formula  symmetry  system  functional  remark  result
Si2ON2 (disilicon dinitride oxide)  Cmc21, #36  substitutional Rh impurity at the Si site (Rh_Si)  r²SCAN with HSE06 band edges  -  unpaired-electron count n_unp at a net charge of +1 0.00; unpaired-electron count n_unp at a net charge of 0 1; unpaired-electron count n_unp at a net charge of -1 0.00; unpaired-electron count n_unp at a net charge of -2 1; unpaired-electron count n_unp at a net charge of -3 2
AgMg2InSe4 (silver magnesium indium selenide)  Cm, #8  substitutional Ni impurity at the Mg site (Ni_Mg), site 2a: 0.23 0 0.58  r²SCAN+rVV10 with HSE06 band edges  further charges may be stable  unpaired-electron count n_unp at a net charge of 0 2
Mg2TeSe  I-42d  F on Te's site  r²SCAN+rVV10 with HSE06 band edges  -  unpaired-electron count n_unp at a net charge of +1 0.00; unpaired-electron count n_unp at a net charge of 0 1; unpaired-electron count n_unp at a net charge of -1 0.00
Y2MoO12Se3  P-1, #2  vacant Y site (Va_Y), Wyck. 2i, x/a = 0.27, y/b = 0.36, z/c = 0.49  r²SCAN with HSE06 band edges  further charges may be stable  unpaired-electron count n_unp at a net charge of +1 0.00; unpaired-electron count n_unp at a net charge of -1 0.00; unpaired-electron count n_unp at a net charge of -2 1; unpaired-electron count n_unp at a net charge of -3 0.00
Zn3WN4  Pmn21  Mn on Zn's site, site 4b at 0.25 0.33 0.5  r²SCAN with HSE06 band edges  -  unpaired-electron count n_unp at a net charge of +3 2; unpaired-electron count n_unp at a net charge of +2 3; unpaired-electron count n_unp at a net charge of +1 4; unpaired-electron count n_unp at a net charge of 0 5; unpaired-electron count n_unp at a net charge of -1 4
CdZn2Te3  Cc  V on Zn's site, site 4a at 0.0 0.25 0.5  r²SCAN+rVV10 with HSE06 band edges  -  unpaired-electron count n_unp at a net charge of +1 2; unpaired-electron count n_unp at a net charge of 0 3
CdMoTeO6  P-421m  Mo on Te's site  r²SCAN+rVV10 with HSE06 band edges  further charges may be stable  unpaired-electron count n_unp at a net charge of +2 0.00; unpaired-electron count n_unp at a net charge of +1 1; unpaired-electron count n_unp at a net charge of 0 2; unpaired-electron count n_unp at a net charge of -1 3
CaP (calcium monophosphide)  P-62m, #189  substitutional C impurity at the P site (C_P), atomic position 2e: 0, 0, 0.3  r²SCAN with HSE06 band edges  -  unpaired-electron count n_unp at a net charge of +1 2; unpaired-electron count n_unp at a net charge of 0 1; unpaired-electron count n_unp at a net charge of -1 0.00
ferroelectric lithium metatantalate  R3c, #161  substitutional La impurity at the Li site (La_Li)  r²SCAN with HSE06 band edges  further charges may be stable  unpaired-electron count n_unp at a net charge of +2 0.00; unpaired-electron count n_unp at a net charge of +1 1
GaAgSiSe4  I-4, #82  substitutional Eu impurity at the Ag site (Eu_Ag)  r²SCAN+rVV10 with HSE06 band edges  -  unpaired-electron count n_unp at a net charge of +1 7; unpaired-electron count n_unp at a net charge of -1 7
half-Heusler titanium cobalt antimonide  -  substitutional C impurity at the Sb site (C_Sb)  r²SCAN with HSE06 band edges  -  unpaired-electron count n_unp at a net charge of +3 0.00; unpaired-electron count n_unp at a net charge of +1 0.00; unpaired-electron count n_unp at a net charge of 0 1; unpaired-electron count n_unp at a net charge of -1 0.00
zinc blende ZnS  -  substitutional N impurity at the S site (N_S)  r²SCAN with HSE06 band edges  further charges may be stable  unpaired-electron count n_unp at a net charge of 0 1; unpaired-electron count n_unp at a net charge of -1 0.00
double perovskite calcium magnesium tungstate  -  vacant W site (Va_W)  r²SCAN with HSE06 band edges  further charges may be stable  unpaired-electron count n_unp at a net charge of -4 0.00; unpaired-electron count n_unp at a net charge of -5 1; unpaired-electron count n_unp at a net charge of -6 0.00
ZnSn2O5 (zinc tin oxide)  Cmcm, #63  substitutional Al impurity at the Sn site (Al_Sn)  r²SCAN with HSE06 band edges  -  unpaired-electron count n_unp at a net charge of +1 0.00; unpaired-electron count n_unp at a net charge of 0 1; unpaired-electron count n_unp at a net charge of -1 0.00
MgBeSi2P4  I-4  Al on Si's site, site 2d at 0 0.5 0.75  r²SCAN with HSE06 band edges  -  unpaired-electron count n_unp at a net charge of 0 1; unpaired-electron count n_unp at a net charge of -1 0.00
α-Al2O3  R-3c  interstitial Ru  r²SCAN with HSE06 band edges  further charges may be stable  unpaired-electron count n_unp at a net charge of +4 2; unpaired-electron count n_unp at a net charge of +3 1; unpaired-electron count n_unp at a net charge of +2 0.00; unpaired-electron count n_unp at a net charge of +1 1; unpaired-electron count n_unp at a net charge of 0 0.00; unpaired-electron count n_unp at a net charge of -2 0.00
BiGaTeO6  P312  Ga on Te's site  r²SCAN with HSE06 band edges  -  unpaired-electron count n_unp at a net charge of -2 1; unpaired-electron count n_unp at a net charge of -3 0.00
InTe (indium(II) telluride)  R-3m, #166  vacant Te site (Va_Te)  r²SCAN+rVV10 with HSE06 band edges  -  unpaired-electron count n_unp at a net charge of 0 0.00; unpaired-electron count n_unp at a net charge of -1 1; unpaired-electron count n_unp at a net charge of -2 0.00
zinc blende indium monophosphide  -  B interstitial (B_i)  r²SCAN+rVV10 with HSE06 band edges  further charges may be stable  unpaired-electron count n_unp at a net charge of +3 0.00; unpaired-electron count n_unp at a net charge of +2 1; unpaired-electron count n_unp at a net charge of +1 0.00; unpaired-electron count n_unp at a net charge of 0 1
AgAlO2  Pna21  Mn on Al's site  r²SCAN with HSE06 band edges  further charges may be stable  unpaired-electron count n_unp at a net charge of +2 2; unpaired-electron count n_unp at a net charge of +1 3; unpaired-electron count n_unp at a net charge of 0 4
Ca3AsCl3  Pm-3m, #221  As on the Cl site (As_Cl)  r²SCAN+rVV10 with HSE06 band edges  -  unpaired-electron count n_unp at a net charge of +1 1; unpaired-electron count n_unp at a net charge of 0 2; unpaired-electron count n_unp at a net charge of -1 1; unpaired-electron count n_unp at a net charge of -2 0.00
C14H13N5O5  P-1  H vacancy, site 2i at 0.32 0.48 0.48  r²SCAN+rVV10 with HSE06 band edges  further charges may be stable  unpaired-electron count n_unp at a net charge of +1 0.00; unpaired-electron count n_unp at a net charge of 0 1
CaCuSb (calcium copper antimonide)  P63/mmc, #194  substitutional vanadium impurity at the Cu site  r²SCAN with HSE06 band edges  -  unpaired-electron count n_unp at a net charge of 0 4; unpaired-electron count n_unp at a net charge of -1 5
chalcopyrite magnesium germanium diphosphide  -  native P interstitial (P_i)  r²SCAN with HSE06 band edges  -  unpaired-electron count n_unp at a net charge of +3 0.00; unpaired-electron count n_unp at a net charge of +1 0.00; unpaired-electron count n_unp at a net charge of 0 1; unpaired-electron count n_unp at a net charge of -1 0.00
SrCa2BiN (strontium calcium bismuth nitride)  P4/mmm, #123  substitutional vanadium impurity at the Ca site  r²SCAN+rVV10 with HSE06 band edges  further charges may be stable  unpaired-electron count n_unp at a net charge of +2 1; unpaired-electron count n_unp at a net charge of +1 2; unpaired-electron count n_unp at a net charge of 0 3
SrSb2F12  P-1, #2  native F interstitial (F_i)  r²SCAN+rVV10 with HSE06 band edges  -  unpaired-electron count n_unp at a net charge of +1 0.00; unpaired-electron count n_unp at a net charge of 0 1; unpaired-electron count n_unp at a net charge of -1 0.00
hexagonal zinc telluride  P63mc, #186  Zn on the Te site (Zn_Te)  r²SCAN+rVV10 with HSE06 band edges  -  unpaired-electron count n_unp at a net charge of +2 0.00; unpaired-electron count n_unp at a net charge of +1 1; unpaired-electron count n_unp at a net charge of 0 0.00; unpaired-electron count n_unp at a net charge of -1 1; unpaired-electron count n_unp at a net charge of -2 0.00
AgMgGaSe3 (silver magnesium gallium selenide)  Cm, #8  vacant Mg site (Va_Mg)  r²SCAN+rVV10 with HSE06 band edges  further charges may be stable  unpaired-electron count n_unp at a net charge of -1 1; unpaired-electron count n_unp at a net charge of -2 0.00
CaIn2P2 (calcium indium phosphide)  P63/mmc, #194  substitutional N impurity at the P site (N_P)  r²SCAN with HSE06 band edges  -  unpaired-electron count n_unp at a net charge of 0 0.00; unpaired-electron count n_unp at a net charge of -1 1; unpaired-electron count n_unp at a net charge of -2 0.00
spinel Sc2ZnS4  -  native S interstitial (S_i)  r²SCAN with HSE06 band edges  -  unpaired-electron count n_unp at a net charge of +2 0.00; unpaired-electron count n_unp at a net charge of +1 1; unpaired-electron count n_unp at a net charge of 0 0.00
ordered Hf0.5Zr0.5O2  P-4m2, #115  native Zr interstitial (Zr_i)  r²SCAN with HSE06 band edges  further charges may be stable  unpaired-electron count n_unp at a net charge of +4 0.00; unpaired-electron count n_unp at a net charge of +3 1; unpaired-electron count n_unp at a net charge of +2 0.00; unpaired-electron count n_unp at a net charge of +1 1; unpaired-electron count n_unp at a net charge of 0 0.00
Bi2MgO4 (bismuth magnesium oxide)  C2/m, #12  native O interstitial (O_i)  r²SCAN with HSE06 band edges  -  unpaired-electron count n_unp at a net charge of +4 0.00; unpaired-electron count n_unp at a net charge of +3 1; unpaired-electron count n_unp at a net charge of +2 0.00; unpaired-electron count n_unp at a net charge of 0 0.00; unpaired-electron count n_unp at a net charge of -1 1; unpaired-electron count n_unp at a net charge of -2 0.00